Crystal	Space group	Method	Width of the hyperbolic frequency range [eV]	Average interband dielectric loss factor ε″ over the 800–2500 nm band
monoclinic AgCoLa3	C2/m	r2SCAN	0.00	47
YMg5Pt6	P2/m	r2SCAN	0.00	35
La2Ag6Al9	P6/mmm	r2SCAN	0.00	43
tetragonal Pd2ScY2	P4/mbm	r2SCAN	0.00	41
AgIn2Ga2	P4/mbm	r2SCAN	0.00	81
orthorhombic MoNb2Zr	Immm	r2SCAN	0.00	36
LaAu2Al2	I4/mmm	r2SCAN	0.00	28
PuOs3B2	P6/mmm	r2SCAN	0.00	47
tetragonal PtIrSc2	P4/mmm	r2SCAN	0.00	30
orthorhombic BiGaInCa	Pmmm	r²SCAN+rVV10	0.00	53
tetragonal Sn4Au3AgSr2	P-4m2	r2SCAN	0.00	27
tetragonal Ga3Pt4La2Ca	P-4m2	r2SCAN	0.00	35
monoclinic ZnScSb2	Cm	r2SCAN	0.00	31
Mg12Ag6Al	R-3	r2SCAN	0.00	50
orthorhombic Zn5Cu5Hf2	Pmmm	r2SCAN	0.00	50
orthorhombic Pd5IrMg6	Cmmm	r2SCAN	0.00	27
orthorhombic Ga6CuPd5	Cmmm	r2SCAN	0.00	34
tetragonal AlIn4Mg3	I4/mmm	r2SCAN	0.00	55
rhombohedral plutonium monoselenide	R-3m	r2SCAN	0.00	28
orthorhombic IrRhNb14	Cmmm	r2SCAN	0.00	62
CaCuIn3	I4mm	r2SCAN	0.00	18
triclinic NbZr3Sc	P-1	r2SCAN	0.00	55
MgZn	Pmma	r2SCAN	0.00	61
Ba2AgGa4Ge3	P-4m2	r2SCAN	0.00	35